DFT results

Ag2NiAlF7 in Imma by r2SCAN => calculated lowest unoccupied minus highest occupied band energy on the Brillouin-zone sampling grid (can exceed the band gap, 0 if smaller than 0.1 eV) 2.19 eV
Cd2Co12Si7 in P-6 by PBE => calculated lowest unoccupied minus highest occupied band energy on the Brillouin-zone sampling grid (can exceed the band gap, 0 if smaller than 0.1 eV) 0.00 eV
tetragonal Mn₃Ni₉Ga₄ in P4/mmm, No. 123 by PBE => calculated lowest unoccupied minus highest occupied band energy on the Brillouin-zone sampling grid (can exceed the band gap, 0 if smaller than 0.1 eV) 0.00 eV
triclinic NaFeGe₃O₈ in P-1, No. 2 by r2SCAN => calculated lowest unoccupied minus highest occupied band energy on the Brillouin-zone sampling grid (can exceed the band gap, 0 if smaller than 0.1 eV) 2.88 eV
orthorhombic RbFeCrF₆ in Imma, No. 74 by r2SCAN => calculated lowest unoccupied minus highest occupied band energy on the Brillouin-zone sampling grid (can exceed the band gap, 0 if smaller than 0.1 eV) 0.41 eV
orthorhombic BiCrO₃ by PBE+U => calculated lowest unoccupied minus highest occupied band energy on the Brillouin-zone sampling grid (can exceed the band gap, 0 if smaller than 0.1 eV) 2.24 eV
Ni2InCrO5 in Cmcm by r2SCAN => calculated lowest unoccupied minus highest occupied band energy on the Brillouin-zone sampling grid (can exceed the band gap, 0 if smaller than 0.1 eV) 0.00 eV
Sc3CoGe3 in Pnma by PBE => calculated lowest unoccupied minus highest occupied band energy on the Brillouin-zone sampling grid (can exceed the band gap, 0 if smaller than 0.1 eV) 0.00 eV
orthorhombic CaTbMn₂O₆ in Pmn2₁, No. 31 by r2SCAN (remark: 4f levels left out) => calculated lowest unoccupied minus highest occupied band energy on the Brillouin-zone sampling grid (can exceed the band gap, 0 if smaller than 0.1 eV) 0.00 eV
orthorhombic Eu₂Ru₃Ga₅ in Ibam, No. 72 by PBE+U => calculated lowest unoccupied minus highest occupied band energy on the Brillouin-zone sampling grid (can exceed the band gap, 0 if smaller than 0.1 eV) 0.00 eV
LiNi6Ge4 in R-3m by PBE => calculated lowest unoccupied minus highest occupied band energy on the Brillouin-zone sampling grid (can exceed the band gap, 0 if smaller than 0.1 eV) 0.00 eV
tetragonal K₂AgFeF₆ in I4/mmm, No. 139 by PBE+U => calculated lowest unoccupied minus highest occupied band energy on the Brillouin-zone sampling grid (can exceed the band gap, 0 if smaller than 0.1 eV) 2.18 eV